DFT results

We ran r2SCAN+rVV10 on ordered Hf0.25Zr0.75IrNi in Cm and found that its formation energy per atom is -0.66 eV/atom.
When CdCo2F6 in P-31m is calculated with PBEsol (remark: doubtful: the gap is so narrow that the bands may be inverted), the hole effective mass (harmonic mean over directions) is 4.853 mₑ.
We ran SCAN on Sn3As2Se6 in P-3 and found that its computed gap between the highest occupied and lowest unoccupied levels is 0.093 eV.
We ran r2SCAN on Ag2Se2S in C2/m and found that its volume is 23.5 Å³ per atom.
We ran GW (G₀W₀@r2SCAN) on B substituting for Ga in β-GaS in P63/mmc (1 in 16) and found that its computed largest spacing between adjacent energy levels near the Fermi level is 2.331 eV and its computed gap between the highest occupied and lowest unoccupied levels is 2.331 eV. Experiment gives undoped GaS (P63/mmc) a band gap of 2.4 eV (approximate).
We ran r2SCAN+D3(BJ) on the Cl_S defect (3-fold site) in Sb2S2Se in C2/m (1 out of 12) (remark: doubtful) and found that its energy of substitution is 0.16 eV.
We ran LDA on ScTeSe4 in C2/m and found that its N(E) within ~0.2 eV of E_F is 0.586 states/eV per atom.
When CsBiSSe in R3m is calculated with r2SCAN, the CBM effective mass is 0.23 mₑ.
When the (010) surface plane of Ba3In2Bi4 in C2/m (9.8 Å thick film) is calculated with r2SCAN+SOC (remark: doubtful: it includes the strain energy of another functional's geometry), the specific surface energy is 0.51 J/m².
When a neutral V interstitial in Mo2VSe6 in Cm (27-atom cell, from the pure elements) is calculated with rVV10, the defect formation enthalpy ΔH_f is -0.07 eV.
When ordered Sr0.8Ca0.2O in I4/m is calculated with HSE06, the computed direct band gap is 4.979 eV.
When Ga6Al2P4Sb3As in Cm is calculated with HSE06, the average nearest-neighbor distance around Sb (CN = 4) is 2.601 angstrom and the average nearest-neighbor distance around As (CN = 4) is 2.484 angstrom.
We ran HSEsol on TiV3C2P2 in P3m1 and found that its computed band-gap energy is 0.00 eV.
We ran PBEsol on the Mn_Ir defect (8-fold site) in Hf4Ir3Cu in I4/mmm (1 out of 12) (remark: doubtful) and found that its energy of substitution is 1.21 eV.
We ran r2SCAN+D3(BJ)-ATM+SOC on the B_C defect (site 1 of 8) in Zr3NbSi4C8 in Pm (1 out of 16) and found that its N(E) within ~0.4 eV of E_F is 0.159 states/eV per atom.
We ran HSE06 on Nb4WC2N3 in P-6m2 and found that its N(E) within ~0.4 eV of E_F is 0.264 states/eV per atom.
We ran PBEsol on the neutral V_As defect in ordered CaCuAs0.5Sb0.5 in P-6m2 (24-site supercell) and found that its N(E) within ~0.4 eV of E_F is 0.236 states/eV per atom.
When a slab cut parallel to the (11-20) plane of ScInAl (t ≈ 14 Å, outermost Al atoms replaced with Cd) is calculated with PBEsol, the work function Φ is 4.37 eV.
We ran PBEsol on WCr3 in Fm-3m and found that its lattice parameter along the a axis is 5.827 angstrom, its density is 11.41 g/cm³, its average distance from each atom to its closest neighbor is 2.523 angstrom and its smallest interatomic separation is 2.523 angstrom.
We ran optPBE-vdW on the (110) surface plane of RuIrO4 in I41md (8.9 Å thick film) and found that its N(E) within ~0.2 eV of E_F is 0.778 states/eV per atom.
When the Mn_Co defect (site 3 of 3) in Co5CuAl6 in Cmmm (5% Mn substitution) is calculated with PBEsol, the lattice parameter along the a axis is 4.030 angstrom, the unit-cell edge length b is 12.11 angstrom, the c is 5.674 angstrom, the average of the 8 shortest interatomic distances from the doping site is 2.471 angstrom and the ΔV_atom/V_atom is 0.149 %.
We ran PBEsol on SrCrMn2F8 in Cmmm (remark: not the ground state; doubtful) and found that its hole effective mass (harmonic mean over directions) is 2.795 mₑ.
We ran PBEsol on Ti2MoAl in P4/mmm and found that its compression modulus is 146 GPa.
When ordered InSbTe0.5S2.5 in Cm is calculated with HSE06+D3(BJ), the formation energy per atom is -0.46 eV/atom.